the reaction RhCl(PF3)2* → Rh(PF3)2* + Cl* on Rh(211) precovered with 11.2 B per nm², 1.78 nm² cell
functional: rev-vdW-DF2
remark: this method missed its lab check on clean surfaces' barriers; the surface itself rearranges; only an estimate, as no saddle converged; the clean surface's value is doubtful
coverage-induced shift of the transition-state energy from its clean-surface value, both relative to the gas phase: 0.30 eV

reaction Mo(CH2CHCH2)Cp(CO)2* → Mo(CH2CCH2)Cp(CO)2* + H* on Mo(321) precovered with 10.8 H per nm², periodic surface cell of 1.67 square nanometres
functional: rev-vdW-DF2
remark: this method missed its lab check on clean surfaces' barriers; the barrier may be too low, as DFT didn't follow the whole path; the clean surface was searched harder than the layer
coverage-induced shift of the transition-state energy from its clean-surface value, both relative to the gas phase: 2.04 eV

reaction Ir(MeCp)(cod)* → Ir(MeCp)* + cod* on Ir(111) precovered with 1.2 (MeCp) per nm², 1.61 nm² cell, cod: 1,5-cyclooctadiene
functional: rev-vdW-DF2
remark: this method missed its lab check on clean surfaces' barriers; a lower path, on which other bonds change too, may exist; DFT didn't follow the whole path; it binds differently on the clean surface; the clean surface's value is doubtful
coverage-induced shift of the transition-state energy from its clean-surface value, both relative to the gas phase: 0.57 eV

Ru(acac)2(CO)2* → Ru(acac)(CO)2* + acac* on Ru(10-15) with 10.6 B nm⁻² preadsorbed, 1.69 nm² cell, acac: acetylacetonate
functional: optB88-vdW//rev-vdW-DF2
remark: the same calculation in rev-vdW-DF2 missed its lab check on clean surfaces' barriers; the barrier may be too high, as the path starts above the reactants' lowest state; the surface itself rearranges; the search may have missed a lower arrangement of the layer; the clean surface was searched harder than the layer; DFT didn't follow the whole path; it binds differently on the clean surface; the clean surface's value is doubtful
coverage-induced shift of the transition-state energy from its clean-surface value, both relative to the gas phase: 1.17 eV